Computed values

orthorhombic Ca-Pd-Au compound CaPd6Au6 (Immm, no. 71) / DFT-r2SCAN / Fermi-level density of states g(EF) in the presence of SOC 0.48 per eV per atom
rhombohedral TlScB2O6 (R-3, no. 148) / DFT-r2SCAN / formation energy from the elements -2.50 eV atom⁻¹
tetragonal NaTl2Ni2F7 (sodium thallium nickel fluoride) (I4/mmm, no. 139) / r2SCAN+U / energy above the hull (EAH) 28 meV per atom / mass per unit volume 6.46 g cm⁻³ / E_form (SOC) -2.256 eV atom⁻¹
tetragonal Sc-Co-Ga compound Sc2CoGa (P4/mmm, no. 123) / DFT-r2SCAN / elastic constant C11 155 GPa / elastic constant C12 61.6 GPa / elastic constant C13 62.7 GPa / elastic constant C33 149 GPa / elastic constant C44 78.5 GPa / elastic constant C66 74.3 GPa